formula & space group & case & theory & lowest zone-centre optic mode frequency (negative when imaginary) [1/cm] \\
\hline
ZnCdSn3O8 & Cm & +1% uniaxial strain along [010] & DFT (PBEsol) & 94.76 \\